First-principles data

Formula; Symmetry; System; Method; Remark; Computed band gap [eV]; lab value
LuRu; Pm-3m; on the lattice of ScRu; rSCAN; -; 0.00; -
Cd2PbS3; I4/mmm; -; r²SCAN-L; doubtful: the gap is so narrow that the bands may be crossed or inverted; 0.08; -
Hg2Ga2S3Te; Pm; -; HSE06; -; 0.00; -
Zr6CrSb2; P-62m; -1.5% uniaxial strain along [1-100]; HSE06; -; 0.00; -
La2Pd3PtAgGa3; Cm; -3% biaxial strain in the (001) plane; HSE06; -; 0.00; -
AlB2-type TiB2; P6/mmm; -; LDA; -; 0.00; band gap 0 eV (a metal, no gap)
CCl3F3Ge; C2/m; -; rVV10; -; 4.10; -
VTeS; P2/m; spins alternating (001) planes; HISS; -; 0.00; -